DFT results

PBEsol gives Mn4FeNiB4 [C2/m] a mean distance from the Mn site to its 15 nearest neighbours of 2.456 Å.